DFT results

compound & space group & system & method & remark & result \\
\hline
BaCo4InO7 & P1, no. 1 & - & r2SCAN+U & - & rms displacement along one axis at 298 K (Ba) 0.118 Å; rms displacement along one axis at 298 K (Co) 0.088 Å; rms displacement along one axis at 298 K (In) 0.075 Å; rms displacement along one axis at 298 K (O) 0.118 Å \\
InPS4 & I-4, no. 82 & hole transport & r2SCAN with spin–orbit coupling & - & highest power factor over relaxation time (300 K) 9.1 ×10¹⁰ W/(m K² s); highest power factor over relaxation time (600 K) 25 ×10¹⁰ W/(m K² s); highest power factor over relaxation time (900 K) 38 ×10¹⁰ W/(m K² s) \\
NbVO5 & Pnma & - & r²SCAN & - & mean electronic permittivity 4.83 \\
Sr5Se7 & P-1, no. 2 & - & r2SCAN+rVV10 & without LO-TO splitting & highest zone-center phonon frequency 255 cm⁻¹ \\
α-(UO2)2(C2O4)(OH)2·2H2O & - & - & r2SCAN and r2SCAN+rVV10 & - & static dielectric constant 6.4 \\
MgGaAlTe2Se2 & P1, no. 1 & - & r2SCAN+rVV10 & without LO-TO splitting & highest zone-center phonon frequency 349 cm⁻¹ \\
BaGaAlS4 & P4/nbm, no. 125 & - & r2SCAN+rVV10 & - & highest phonon frequency 501 cm-1; highest longitudinal phonon frequency at gamma 501 cm-1; mean phonon frequency 227 cm-1; Debye temperature of the mean phonon frequency 436 K; widest phonon gap 49 cm-1; zero point energy 42.3 meV/atom \\
ordered ZnSe0.8S0.2 & R3m, no. 160 & - & r²SCAN & - & mean linear thermal expansion (1000 K) 8.5 ppm/K; mean linear thermal expansion (1300 K) 8.5 ppm/K \\